{"formula": "MnNiV2O7", "sg": "C2", "xc": "PBEsol+U", "remark": "not the ground state; doubtful: it includes the strain energy of another functional's geometry", "energy of mixing ΔE_mix (reference states: Ni2V2O7 and Mn2V2O7, both in space group C2/m) [meV/atom]": -1.439}